Computed values

Formula & Symmetry & Case & Functional & Remark & Result \\
\hline
Hf–N hydrolysis step in wet etching of surface-oxidized hafnium nitride by pure water (HfF$_{3}$-NH$_{2}$ cluster) & - & hydrolysis in pure water, 3 additional explicit water molecules & ωB97M-V/SMD//B3LYP-D4 & this method missed its lab check; the metal has fewer neighbors than in many solids, so may react far more easily than its film; the metal may hold too few waters; ωB97M-V's barriers on metals are below measured ones & gas-phase electronic energy component of the Gibbs free energy of activation at 25 °C 65.1 kJ mol⁻¹; ΔΔG‡_solv (continuum model, 25 °C) -26.5 kJ mol⁻¹; ΔZPE term of the free-energy barrier ΔG‡ at 25 °C 0.4 kJ mol⁻¹; thermal enthalpy term in the activation free energy at 25 °C -2.0 kJ mol⁻¹; entropic contribution (−TΔS‡) to the Gibbs free energy of activation at 25 °C 5.2 kJ mol⁻¹ \\
single Ga atom adsorbed on Ru(10$\bar{1}$0) & - & - & RPBE & the same calculation in r2SCAN+rVV10 missed its lab check on barriers; the program warned about an electronic state; the slab's magnetism may be an artefact & lowest hopping diffusion barrier 0.321 eV \\
alpha-gallium nitride & - & cadmium atom occupying a gallium lattice site complexed with a calcium atom occupying a gallium lattice site, ground-state structure at each charge state q & DD-r²SCAN & the spin is unsure; not checked against measurements & Ω$_{rel}$ at q = 0 19.8 Å3; formation energy sensitivity to equibiaxial tensile strain in the (001) plane for the defect with charge 0, ∂E$_{form}$/∂ε -474 meV/%; dE_f/dε (uniaxial stress ∥ [100], tensile ε > 0, q = 0) -160 meV/% \\
cubic yttrium oxide & - & nitrogen atom occupying an oxygen lattice site complexed with an aluminum atom occupying an yttrium lattice site, charge +2, C1 symmetry, atom: the defect's N, with 1 O, 1 Al and 1 Y as neighbours & r2SCAN meta-GGA & - & maximum eigenvalue of the atom's 3×3 on-site Hessian block (all other atoms frozen) 26.4 eV/Å²; on-site force constant along the intermediate principal axis (all other atoms fixed) 18.5 eV/Å²; lowest eigenvalue of the single-atom Hessian (all other atoms frozen) 4.47 eV/Å² \\
4H-SiC & P63mc & Si on C's site next to interstitial O, 4H polytype, charge -1, spin 1/2, on the hexagonal site of C, about Cs symmetry, nucleus: Si with 1 O at 1.82 Å, 3 C at 1.89 to 1.90 Å and 1 Si at 2.24 Å, 2.24 Å from the atom with the most spin & HSE06 hybrid DFT & this charge is never the stable one; the isotropic part lacks core polarization & ²⁹Si HFC A$_{xx}$ (principal value of smallest magnitude) -44.9 MHz; intermediate-magnitude principal value of the ²⁹Si hyperfine tensor -47.9 MHz; largest-magnitude principal value of the ²⁹Si hyperfine tensor -114 MHz \\
zinc blende ZnSe & - & lithium atom occupying a zinc lattice site complexed with an indium atom occupying a zinc lattice site, charge 0, Cs symmetry, local vibrational mode: the 3rd highest of 3, mainly a stretch of Se-Li & PBEsol at r²SCAN's lattice & - & harmonic vibrational frequency (64-site supercell, single k-point) 348 cm⁻¹ \\
SiO$_{2}$/GaN(1$\bar{1}$00) interface with a nearby nitrogen vacancy & - & 1.8 Å into the GaN from interface 2, site bonded to 4 Ga & HSE06 hybrid DFT & one site in one model; a metastable level; the defect moves or rebonds away from this site; its rebonding leaves an atom further out short of a bond; not converged with the cell's size; a charge may be bound only by the small cell; this method missed its lab check; includes rebonding & configuration-coordinate difference ΔQ between the +3 and +2 charge states 6.3 amu^½ Å \\
gaseous GaMe2(hmds) & - & name: (bis(trimethylsilyl)amido)dimethylgallium & ωB97X-D3(BJ) & - & Ga partial atomic charge (Hirshfeld) 0.54 e; Hirshfeld group charge of each methyl ligand -0.15 e; Hirshfeld fragment charge, hmds -0.23 e \\
amorphous Ga-Zn oxide (Ga:Zn = 1:1) & - & O atom (bonded to 2 Ga and 1 Zn at 1.80 to 2.02 Å), defect-free, quenched sample 6 & r²SCAN with semicore states & such values missed their lab check; a learned potential made the glass; the sign means little, as η is near 1 & ¹⁷O quadrupolar coupling constant C_Q 4.38 MHz \\
amorphous 1:3:2 indium-gallium-zinc oxide & - & O atom (neighbours Ga at 1.81 Å (which has 4 O), Ga at 1.82 Å (3 O); 3.04 Å from the defect) at an O vacancy with one H 3.6 Å away (charge 0; as H on metal; the missing O was bonded to 1 Ga and 3 Zn; the metals nearest to the vacant site are Zn at 1.4 Å, Ga at 1.8 Å, Ga at 3.2 Å, Zn at 3.4 Å and Ga at 3.6 Å) & r2SCAN meta-GGA & not checked against measurements; a learned potential made the glass; this form is never the stable one in HSE06 & ¹⁷O isotropic hyperfine coupling constant -13.0 MHz; ¹⁷O HFC tensor principal value of least magnitude -2.6 MHz; principal ¹⁷O HFCC (middle in magnitude) -2.9 MHz; principal ¹⁷O hyperfine coupling constant of largest magnitude -33.5 MHz \\
α-cristobalite SiO$_{2}$(101) surface with 4.9 single silanol groups per nm² & - & band of the O-H stretch of OH bonded to Hf (one mode per cell) at the reacting site after the step Hf-O-H* + TiCl4 → Hf-O-TiCl3* + HCl (earlier: HfCl4 binds at O-H and loses Cl as HCl, then H2O replaces the grafted group's Cl with OH, releasing HCl (three times)), cell area 1.6 nm² & rev-vdW-DF2 & such values missed their lab check in r2SCAN+rVV10; the product may have lower forms & harmonic wavenumber 3735 cm⁻¹ \\
β-ZrF$_{4}$(100) carrying one extra ZrF$_{4}$ formula unit & - & ligand transfer F* + AlCl(CH3)2 → CH3* + AlFCl(CH3), which hands CH3 to the added Zr atom (originally bonded to 6 F), 1.54 nm² surface cell & rev-vdW-DF2//r²SCAN+rVV10 & not checked against measurements; a surface atom is also pulled from its site & ΔE$_{rxn}$ (separated reactants → adsorbed products, before desorption) -1.14 eV \\
Si dangling bond (backed by two Si and one O) with added F near the interface of SiO2 on Si0.75Ge0.25(001) strained to Si & - & 0.8 Å from interface 2 on the Si$_{0.75}$Ge$_{0.25}$ side & HSE06 hybrid DFT & one site in one model; the site was built around H, so may be tight; a lower structure may be missing; not checked against measurements & binding energy E$_{b}$ referenced to an isolated F atom, positive for a bound state, with the defect charge unchanged at 0 5.63 eV; binding energy relative to an isolated F atom (positive if bound) with the Fermi level at the valence band maximum of Si$_{0.75}$Ge$_{0.25}$ 5.31 eV; binding energy with respect to free atomic fluorine for a mid-gap Fermi level in Si$_{0.75}$Ge$_{0.25}$ (positive means favourable) 5.63 eV; BE w.r.t. free F atom (positive = bound, E$_{F}$ at Si$_{0.75}$Ge$_{0.25}$ CB edge) 5.63 eV \\
trigonal ditungsten carbide & P$\bar{3}$1m, no. 162 & O$_{\mathrm{i}}$ diffusion, direction of maximum diffusivity, which lies in the (001) plane & PBEsol + harmonic transition-state theory on rescaled r²SCAN geometries and vibrations & not checked against measurements; most of the impurity would be trapped at vacancies, so a measured diffusivity would be lower & log₁₀[D(100 °C)/(m² s⁻¹)] -17.5; log₁₀[D(400 °C)/(m² s⁻¹)] -12.7; log₁₀[D(800 °C)/(m² s⁻¹)] -10.5; apparent activation energy of the diffusion coefficient at 400 °C 0.80 eV; log₁₀ of the diffusivity prefactor in m²/s at 400 °C -6.7 \\
a single Ru adatom on Si(100)-(2×1), with one H on each dimer atom & - & - & GGA-PBEsol & the same calculation in r2SCAN+rVV10 missed its lab check on barriers; the search for paths was incomplete; a lower route may have been missed; the adatom is metastable, as it's lower once it enters or rearranges the surface; it may sink or react before it hops; it lies within the top layers, so is no ordinary adatom; assumes that the spin changes freely along the path; functionals disagree on its spin & lowest hopping diffusion barrier 1.497 eV \\
cubic cobalt aluminide & Pm$\bar{3}$m, no. 221 & sheared along [001] on the (110) plane with hydrostatic pressure held at 4 GPa, remaining stresses relaxed, stress and strain referenced to the hydrostatically compressed crystal & r2SCAN meta-GGA & run without spin, though a magnetic state lies lower at the highest stress & ε$_{⊥}$ (normal to the slip plane) at shear strain γ = 1.4% 0.0 %; ε$_{⊥}$ (normal to the slip plane) at shear strain γ = 3.5% 0.2 %; ε$_{⊥}$ (normal to the slip plane) at shear strain γ = 7% 0.6 %; ε$_{⊥}$ (normal to the slip plane) at shear strain γ = 10.5% 1.4 %; ε$_{⊥}$ (normal to the slip plane) at shear strain γ = 14% 2.4 %; ε$_{⊥}$ (normal to the slip plane) at shear strain γ = 17.5% 3.5 % \\
Ge(110) surface with Cl termination & - & neutral Sn atom on Ge's site, 1.36 nm² surface cell & RPBE//r²SCAN+rVV10 & r2SCAN+rVV10 missed its lab check; includes the strain of a crowded layer & energy change on moving the atom from the sixth layer to the top layer -0.18 eV; subsurface segregation energy from layer 6 to layer 2, negative if favored -0.09 eV; ΔE$_{seg}$ from layer 6 to layer 3, negative when the atom prefers layer 3 -0.06 eV; E$_{seg}$, 6th → 4th layer (negative if favorable) -0.03 eV \\
OsAl & Pm-3m & antisite disorder, long-range order parameter 0.75, where 1 is ordered and 0 random, begun with parallel moments, atoms at rest, averaged over directions, two spin channels in parallel & LDA + Kubo-Greenwood on PBEsol geometries & not checked against measurements; spin mixing could raise it; spin-orbit coupling, which is left out, would probably raise it; relaxed without spin & residual resistivity ρ$_{0}$ 143 micro-ohm cm \\
Zn,W-codoped polar orthorhombic ZrO$_{2}$ (Pca2₁) with 3.12% Zn and 3.12% W on the cation sites & - & stress-free, single Zr$_{30}$ZnWO$_{64}$ special quasirandom structure, collective polarization reversal through the Pbcm intermediate with oxygen crossing the cation planes & r2SCAN meta-GGA & the same calculation in r2SCAN+rVV10 missed its lab check; real films switch at far lower fields & ideal coercive field from the steepest point of the switching energy profile, forward 14.4 MV/cm; homogeneous-switching coercive field from the path's steepest slope, backward 14.4 MV/cm \\
a C vacancy with added H near the interface of nitrided SiO2 on the polar faces of 4H-SiC & - & 3.8 Å into the 4H-SiC from interface 1, the Si face, (0001), of 4H-SiC against nitrided SiO2 & r2SCAN meta-GGA & one site in one model; a metastable level in HSE06; the same calculation in HSE06 missed its lab check & thermodynamic charge-state transition energy (+3/+2) measured from the valence band top of 4H-SiC 0.31 eV; thermodynamic charge-state transition energy (+2/+1) measured from the valence band top of 4H-SiC 0.31 eV \\
C interface diffusion at the Ir(111) ∥ TaN(0001) CSL interface (WC-type TaN, Ta termination) & - & 16:13 supercell match, relative rotation 13.9°, with the strain (2.7% and 2.7%) applied to TaN & r2SCAN meta-GGA & this method missed its lab check; an idealized interface & relative energy of substitutional C, referenced to the most stable C state there 1.89 eV; energy of interstitial C above the most favourable C configuration there 0.00 eV \\
addition channel of the gas-phase WOCl$_{4}$ + HF reaction leading to W(OH)Cl$_{4}$F & - & - & CCSD(T)//ωB97X-D3(BJ) & not checked against measurements; its basis overbinds saddles with such heavy atoms, so the barrier is probably too low & singlet TS enthalpy relative to isolated reactants (T = 298 K) 90.3 kJ mol⁻¹ \\
bulk ZnSe (F-43m) in which Br substitutes for 6.25% of the Se (N_Br = 1.4×10²¹ cm⁻³) & - & periodic charge-neutral doping, pristine r2SCAN lattice constants, SOC not included & TASK on r²SCAN geometries & not checked against measurements & Fermi level relative to the conduction band minimum in the rigid-band model of the undoped host with the same number of electrons 1.207 eV; rigid-band DOS at E$_{F}$ of the host at the same n-type carrier concentration 6.3e+21 per eV per cm³ \\
aqueous-phase [ReO$_{3}$(C$_{2}$HO$_{4}$)(H$_{2}$O)$_{2}$] & - & distorted octahedral, singlet, ligand bound by 1 carboxyl O, protonated at carboxyl O; ligand, in any protonation state: oxalate & ωB97M-V/SMD//B3LYP-D4 with no outer waters & - & Re–ligand Wiberg bond order (carboxyl O donor) 0.33; Wiberg bond order, Re–oxo (minimum) 1.57; largest Wiberg index of the Re–oxido bonds 1.59; minimum Re–water Wiberg bond order 0.24; max Wiberg BO for Re–aqua bonds 0.26 \\